Calculated properties

Q: What does r2SCAN+rVV10 give for the reaction Ge2H6(g) → Ge2H5* + H* (dissociative adsorption) at the two atoms of one dimer (bare Si and bare Si) on otherwise H-terminated Si(001)-(2×1) (2.36 nm² cell) (remark: not checked against measurements)?
A: The E_ads before reaction (negative = bound) is -0.49 eV and the energy change on going from the separated reactants to the product is -2.67 eV.

Q: What does HSE06-D3(BJ)//r2SCAN+rVV10 with a ωB97M-V cluster correction give for the reaction O-H* + SiHCl3 → O-SiCl3* + H2 (first ligand exchange) on α-cristobalite SiO2(101) surface with 4.9 single silanol groups/nm² (1.63 nm² cell) (remark: not checked against measurements)?
A: The adsorption energy E_ads of the reactant (negative = exothermic) is -0.51 eV, the net energy change from isolated reactants to isolated products is -1.33 eV, the relative energy of the adsorbed product state before desorption (separated reactants = 0) is -1.39 eV and the gaseous product desorption energy is 0.06 eV.